Relaxed structures from a DFT study of Si on La's site next to Y on La's site in La2O3 (P-3m1)

They can include metastable forms, forms that only their symmetry keeps from distorting, and reference structures, such as a clean host or a free molecule. Many lattices were held, and may come from another functional. Learned potentials proposed many of the starting structures, and made any amorphous part.

A supercell with the defect (46 La, 72 O, 1 Si and 1 Y atoms, net moment 1 μB), relaxed in HSE06:
120
Lattice="0 13.6321 0 11.8057 -6.816 0 0 -6.816 -12.254" pbc="T T T"
O 4.268 -6.978 -12.17
O 9.799 -3.422 -12.223
O 1.968 -3.006 -12.205
O 11.473 -0.161 -12.169
O 5.942 3.393 -12.223
La 11.778 -4.501 -10.754
La 1.968 -1.103 -10.754
La 3.963 2.315 -10.755
La 1.968 5.696 -10.79
La 5.925 -7.95 -10.743
La 9.885 -7.94 -10.738
La 7.864 -4.579 -10.726
La 0.004 -4.545 -10.738
La 3.932 -4.544 -10.738
La 5.856 -1.123 -10.738
La 9.816 -1.135 -10.743
La 7.877 2.237 -10.726
O 7.962 -9.134 -10.127
O 1.968 -5.675 -10.111
O 9.832 -5.685 -10.098
O 7.779 -2.318 -10.127
O 5.909 1.131 -10.098
O 1.967 1.233 -10.139
O 0.01 4.55 -10.069
O 3.926 4.551 -10.069
O 11.78 -9.102 -10.043
O 5.886 -5.64 -10.008
O 3.961 -2.286 -10.043
O 9.855 1.176 -10.008
O 5.947 -7.955 -8.265
O 9.824 -7.943 -8.316
O 7.865 -4.539 -8.274
O 11.795 -4.531 -8.32
O 1.968 -1.096 -8.32
O 5.917 -1.127 -8.316
O 9.794 -1.14 -8.265
O 3.946 2.285 -8.321
O 7.876 2.277 -8.274
O 1.968 5.695 -8.336
O 0.04 -4.546 -8.213
O 3.895 -4.546 -8.213
La 9.844 -5.686 -7.658
La 7.837 -2.28 -7.659
La 11.798 -2.251 -7.678
La 1.968 1.145 -7.694
La 5.897 1.13 -7.658
La 7.904 4.536 -7.659
La 3.943 4.566 -7.679
La 5.89 -5.672 -7.615
La 0.005 -2.226 -7.628
La 3.93 -2.225 -7.628
La 9.852 1.144 -7.615
La 1.967 7.898 -7.645
O 11.73 -6.773 -6.219
O 4.013 0.046 -6.224
O 7.915 -6.78 -6.068
O 9.908 -3.457 -6.093
O 5.892 -3.352 -6.092
O 7.828 0.035 -6.067
O 1.967 3.377 -6.129
O 5.834 3.36 -6.092
O 9.848 3.464 -6.094
O 0.022 6.705 -6.122
O 3.914 6.703 -6.122
O 1.966 -3.122 -5.996
La 11.78 -4.555 -4.775
La 3.963 2.261 -4.776
La 9.8 -7.92 -4.619
La 7.891 -4.561 -4.576
Y 1.966 -1.324 -4.587
La 5.941 -1.104 -4.62
La 9.888 -1.145 -4.571
La 7.851 2.255 -4.576
La 1.968 5.674 -4.614
La 5.853 5.671 -4.571
La 3.916 -4.428 -4.54
La 0.019 9.204 -4.539
O 1.969 0.954 -4.178
O 7.913 -2.283 -3.957
O 0.014 -2.109 -3.964
O 3.919 -2.106 -3.966
O 9.862 1.148 -3.957
O 7.828 4.534 -3.957
O 1.968 7.97 -4.024
O 5.879 7.964 -3.957
O 9.917 -5.626 -3.895
O 5.825 1.189 -3.895
O 0.013 4.439 -3.895
O 3.922 4.438 -3.895
Si 1.968 1.095 -2.502
O 7.905 -4.564 -2.154
O 5.945 -1.168 -2.219
O 0.579 1.926 -2.211
O 3.357 1.924 -2.209
O 7.836 2.253 -2.154
O 9.796 5.649 -2.218
O 1.968 5.774 -2.232
O 9.868 -1.153 -2.139
O 1.967 -0.5 -2.092
O 11.744 2.328 -2.145
O 5.872 5.662 -2.139
O 3.997 9.145 -2.147
La 1.968 8.059 -1.58
La 9.931 -5.737 -1.481
La 7.875 -2.288 -1.539
La 3.877 -2.16 -1.539
La 5.811 1.078 -1.481
La 9.82 1.136 -1.512
La 0.096 4.518 -1.488
La 3.838 4.515 -1.489
La 7.866 4.528 -1.539
La 5.92 7.952 -1.512
La 0.058 11.471 -1.538
O 10.103 -3.559 -0.133
O 5.638 3.257 -0.133
O 1.968 10.432 -0.052
O 7.808 0.024 -0.003
O 11.797 -0.028 -0.007
O 3.943 6.792 -0.005
O 7.933 6.839 -0.002
